Crystal & System & Method & Remark & Result \\
\hline
bare TiN(100) slab & trimethylgallium adsorbed on a full inhibitor layer of aniline (bound by aniline → C6H6N* + ½ H2; 4.5 per nm²), 1.78 nm² cell, gas at 10 Pa & transition-state theory on r2SCAN+rVV10 & not checked against measurements; with estimated vibrations & base-10 logarithm of the equilibrium fractional coverage of the intact adsorbate at 250 °C, without reactions -8.1 \\
bare amorphous HfO2 & reaction Ru(tmm)(CO)3 → Ru(tmm)(CO)2* + CO (Ru(tmm)(CO)3 = tricarbonyl(trimethylenemethane)ruthenium) at a full inhibitor layer of (dimethylamino)trimethylsilane (bound by SiMe3(NMe2) → SiC3H9* + C2H6N*; 0.8 per nm²), 1.19 nm² cell, gas at 10 Pa & transition-state theory on HSE06-D3(BJ)//r2SCAN+rVV10 & not checked against measurements; one patch of a glass that a learned potential made; with estimated vibrations & log10 of the net rate per site in s⁻¹ at 150 °C, ignoring competing reactions -9.1; log10 of the net rate per site in s⁻¹ at 250 °C, ignoring competing reactions -7.5; log10 of the net rate per site in s⁻¹ at 350 °C, ignoring competing reactions -6.4 \\
bare W(110) slab & AlCl3 adsorbed on a full inhibitor layer of aniline (bound by aniline → C6H6N* + ½ H2; 2.7 per nm²), less one molecule per cell,, 1.48 nm² cell & r2SCAN+rVV10 & not checked against measurements & non-dissociative adsorption energy (negative if bound) -3.33 eV \\
α-cristobalite SiO$_{2}$(101) (Si-H coverage 4.9 nm⁻²) & reaction Mo(CO)6 → Mo(CO)5* + CO, 1.63 nm² cell, gas at 10 Pa & transition-state theory on optB88-vdW//r2SCAN+rVV10 & r2SCAN+rVV10 missed its lab check on sticking probabilities; a lower path may exist; the saddle may be that of another motion & log10 of the net rate per site in s⁻¹ at 150 °C, ignoring competing reactions -12.2; log10 of the net rate per site in s⁻¹ at 250 °C, ignoring competing reactions -9.7; log10 of the net rate per site in s⁻¹ at 350 °C, ignoring competing reactions -8.0; log10 of the net rate per site in s⁻¹ at 450 °C, ignoring competing reactions -6.7 \\
bare Ru(0001) slab & reaction [C6H6N]* + Al(iBu)3 → iBu* + [C6H6N]Al(iBu)2* (Al(iBu)3 = triisobutylaluminium) at a full inhibitor layer of aniline (bound by aniline → C6H6N* + ½ H2; 1.9 per nm²), 1.57 nm² cell & optB88-vdW//r2SCAN+rVV10 & not checked against measurements & ΔE$_{rxn}$ (separated reactants → adsorbed products) -1.34 eV \\
bare Cu(111) slab & reaction HfCl4 → HfCl3* + Cl* at a full inhibitor layer of 1,3-diisopropylimidazol-2-ylidene (bound by IiPr → IiPr*; 1.3 per nm²), 1.48 nm² cell, gas at 10 Pa & transition-state theory on optB88-vdW//r2SCAN+rVV10 & not checked against measurements; from a constrained structure, not a true saddle; the top may be a constrained point on the way into the layer; with estimated vibrations & Arrhenius activation energy at 250 °C, relative to the adsorbed state 0.34 eV; log k (base 10, k in s⁻¹) for the surface reaction from the adsorbed state at 250 °C 8.8; log10 of the rate constant of the reverse reaction in s⁻¹ at 250 °C 7.2; log10 of the forward turnover frequency in s⁻¹ at 250 °C, neglecting the reverse reaction 1.9 \\